## orthorhombic cesium rubidium gold fluoride CsRbAu2F8 in Imm2, orthorhombic
WC results
volume: 17.7 Å³ per atom

## rhombohedral LiFe2IO6 in R3, rhombohedral
r2SCAN+rVV10 results
volume: 11.2 Å³ per atom

## monoclinic AgZnSO4F in C2/c, monoclinic
CAM-B3LYP results
volume: 12.4 Å³ per atom

## tetragonal intermetallic Ti2WIn in P4/mmm, tetragonal, +1% uniaxial strain along [110]
r2SCAN meta-GGA results
volume: 17.5 Å³ per atom

## Sr2As2O2Te2Se in C2/m
MACE-MPA-0 (machine-learned potential) results
volume: 24.9 Å³ per atom

## tetragonal Hf2N2O in I4/mmm, tetragonal
DFT-LDA results
volume: 16.8 Å³ per atom

## orthorhombic lanthanum tin oxide La3SnO2 in Fmmm, orthorhombic
r2SCAN meta-GGA results
volume: 23.8 Å³ per atom

## tetragonal potassium aluminum thallium telluride K2AlTlTe4 in I-42m, tetragonal
PBEsol+D3(BJ) results
volume: 29.9 Å³ per atom

## MgHfIrAl in F-43m
rSCAN results
volume: 16.3 Å³ per atom

## orthorhombic ordered Sn0.5Si0.25Ge0.25 in Imm2, orthorhombic
HSE12 results
volume: 27.7 Å³ per atom

## orthorhombic intermetallic Eu2Cu2In in Immm, orthorhombic
HSE12s results
volume: 25.8 Å³ per atom

## rhombohedral ordered Mg0.25Zn0.75Te in R3m, rhombohedral
GGA-PBEsol results
volume: 29.2 Å³ per atom